Computed values

rev-vdW-DF2 run on ReWTe4 (P-6m2, no. 187) finished: magnetic moment = 0.06 μB per atom